First-principles data

Al2 Cu1 Ni2(11-20) surface in #156, 5.9 Å film | r²SCAN+rVV10 | E<sub>surf</sub> 1.94 J m-2
Hf2Mn3Fe in P63/mmc, (10-10) surface, 12.5 Å film | r²SCAN | E<sub>surf</sub> 1.97 J m-2
La1 Pd1 Sn2(001) surface in #63, 4.6 Å film | HSE (remark: doubtful: it includes the strain energy of another functional's geometry) | E<sub>surf</sub> 0.92 J m-2
As2 Cd2 K1 Rb1(11-20) surface in #164, 9.0 Å film | HISS (remark: doubtful: it includes the strain energy of another functional's geometry) | E<sub>surf</sub> 0.47 J m-2
Au1 Bi2 Y1(100) surface in #129, 9.2 Å film | PET-OMat-S (machine-learned potential) | E<sub>surf</sub> 0.54 J m-2
Ni1 Rb2 S2(100) surface in #71, 10.3 Å film | HISS (remark: doubtful: it includes the strain energy of another functional's geometry) | E<sub>surf</sub> 0.82 J m-2
HfTiPd4Al2 in P-6m2, (11-20) surface, 4.2 Å film | PET-MAD-S 1.6 (machine-learned potential) | E<sub>surf</sub> 1.81 J m-2
Fe1 Hf2 V3(10-10) surface in #194, 4.4 Å film | PET-OMat-S (machine-learned potential) | E<sub>surf</sub> 2.22 J m-2
As1 In4 Sb3(010) surface in #12, 10.4 Å film | PET-OMat-S (machine-learned potential) | E<sub>surf</sub> 0.32 J m-2
Pb2 S2 Sn1 Te1(11-20) surface in #164, 4.3 Å film | LAK (remark: doubtful: it includes the strain energy of another functional's geometry) | E<sub>surf</sub> 0.09 J m-2
Cs2PdH4 in P42/mnm, (100) surface, 9.2 Å film | HSE | E<sub>surf</sub> 0.16 J m-2
Pt3Ni7 in Pmm2, (110) surface, 6.3 Å film | HISS (remark: doubtful: it includes the strain energy of another functional's geometry) | E<sub>surf</sub> 1.27 J m-2
Au1 Bi2 Pd3 Sb6(0001) surface in #148, 3.7 Å film | PET-OMat-S (machine-learned potential) | E<sub>surf</sub> 0.36 J m-2
Cu1 Mo1 Ni2(110) surface in #123, 5.5 Å film | GGA-PBEsol | E<sub>surf</sub> 2.65 J m-2
Ir1 Ni1 Sc1 Ti1(110) surface in #216, 4.4 Å film | GGA-PBEsol | E<sub>surf</sub> 1.58 J m-2
TiMnRuSn in F-43m, (110) surface, 8.7 Å film | GGA-PBEsol | E<sub>surf</sub> 1.85 J m-2